C11H9N3O2S (space group P21) was studied in r2SCAN+rVV10, where its nearest neighbours (H–N) equals 1.02 Å, its nearest neighbours (C–H) equals 1.08 Å, its nearest neighbours (O–N) equals 1.23 Å, its nearest neighbours (C–N) equals 1.29 Å, its nearest neighbours (C–C) equals 1.37 Å and its nearest neighbours (C–S) equals 1.71 Å.
La2Cu7Zn2Al (space group P2/m) was studied in r²SCAN, where its nearest neighbours (Cu–Cu) equals 2.54 Å, its nearest neighbours (Cu–Al) equals 2.56 Å, its nearest neighbours (Cu–Zn) equals 2.57 Å and its nearest neighbours (La–Cu) equals 2.97 Å.
Within r2SCAN+rVV10, C16H12N2O2 (space group P21/c) is found to have a nearest neighbours (H–O) of 1.01 Å, a nearest neighbours (C–H) of 1.08 Å, a nearest neighbours (C–N) of 1.32 Å, a nearest neighbours (C–O) of 1.34 Å and a nearest neighbours (C–C) of 1.38 Å.
Rb2LiCrBr6 (space group P-3m1) was studied in r2SCAN+U+rVV10, where its nearest neighbours (Cr–Br) equals 2.52 Å, its nearest neighbours (Li–Br) equals 2.65 Å and its nearest neighbours (Rb–Br) equals 3.65 Å.
ordered Rb1.5K0.5Po (space group P-4m2) was studied in r2SCAN+rVV10, where its nearest neighbours (K–Po) equals 3.68 Å and its nearest neighbours (Rb–Po) equals 3.68 Å.
LaAu9In2 (space group R-3m) was studied in r²SCAN, where its nearest neighbours (Au–Au) equals 2.74 Å, its nearest neighbours (Au–In) equals 3.21 Å and its nearest neighbours (La–Au) equals 3.26 Å.
Cs2LiGeBr5 (space group Cmc21) was studied in r2SCAN+rVV10, where its nearest neighbours (Li–Br) equals 2.44 Å, its nearest neighbours (Ge–Br) equals 2.58 Å and its nearest neighbours (Cs–Br) equals 3.47 Å.
C8H10F2N6O3 (space group P-1) was studied in r2SCAN+rVV10, where its nearest neighbours (H–O) equals 0.98 Å, its nearest neighbours (H–N) equals 1.02 Å, its nearest neighbours (C–H) equals 1.08 Å, its nearest neighbours (C–O) equals 1.24 Å, its nearest neighbours (C–N) equals 1.32 Å and its nearest neighbours (C–F) equals 1.34 Å.
Within r²SCAN, Y6Ag5Ge (space group Cmmm) is found to have a nearest neighbours (Y–Ag) of 3.05 Å and a nearest neighbours (Y–Ge) of 3.10 Å.
Within r²SCAN, BaIrIn (space group P21/c) is found to have a nearest neighbours (Ir–In) of 2.59 Å and a nearest neighbours (Ba–Ir) of 3.09 Å.
Sc4CSb2 (space group I4/mmm) was studied in r²SCAN, where its nearest neighbours (Sc–C) equals 2.22 Å and its nearest neighbours (Sc–Sb) equals 2.99 Å.
YRuAl (space group Pbcm) was studied in r²SCAN, where its nearest neighbours (Ru–Al) equals 2.49 Å and its nearest neighbours (Y–Ru) equals 2.83 Å.